Computed values

## Cu<sub>3</sub>PS<sub>4</sub> (#121)
r2SCAN+rVV10 results
theoretical density: 4.28 g/cm3
E<sub>hull</sub> (compound itself excluded from the hull): 7 meV atom⁻¹
cohesive energy: 3.90 eV atom⁻¹

## Al4SeS3 (P63/mmc)
r2SCAN+rVV10 results
theoretical density: 2.59 g/cm3
E<sub>hull</sub> (compound itself excluded from the hull): 36 meV atom⁻¹
cohesive energy: 4.32 eV atom⁻¹

## WNbZrHf<sub>2</sub>C<sub>5</sub> (#186)
r2SCAN meta-GGA results
theoretical density: 11.07 g/cm3
E<sub>hull</sub> (compound itself excluded from the hull): 22 meV atom⁻¹
cohesive energy: 7.88 eV atom⁻¹

## Hf<sub>13</sub>Eu<sub>4</sub>N<sub>21</sub> (#12)
r2SCAN meta-GGA results
theoretical density: 10.99 g/cm3
E<sub>hull</sub> (compound itself excluded from the hull): 9 meV atom⁻¹
cohesive energy: 6.87 eV atom⁻¹
N(E<sub>F</sub>): 0.35 per eV per atom

## IrSrO<sub>4</sub> (#62)
r2SCAN meta-GGA results
theoretical density: 6.14 g/cm3
E<sub>hull</sub> (compound itself excluded from the hull): 65 meV atom⁻¹
cohesive energy: 4.96 eV atom⁻¹

## Ac<sub>4</sub>PoTe<sub>5</sub> (#14)
r2SCAN+rVV10 results
theoretical density: 7.69 g/cm3
E<sub>hull</sub> (compound itself excluded from the hull): 4 meV atom⁻¹
cohesive energy: 4.90 eV atom⁻¹

## Ga<sub>8</sub>In<sub>9</sub>Cu<sub>18</sub>GdO<sub>36</sub> (#156)
r2SCAN meta-GGA results
theoretical density: 6.39 g/cm3
E<sub>hull</sub> (compound itself excluded from the hull): 70 meV atom⁻¹
cohesive energy: 4.49 eV atom⁻¹

## CrCo<sub>7</sub>As<sub>16</sub>O<sub>48</sub> (#12)
r2SCAN+U results
theoretical density: 5.62 g/cm3
E<sub>hull</sub> (compound itself excluded from the hull): 17 meV atom⁻¹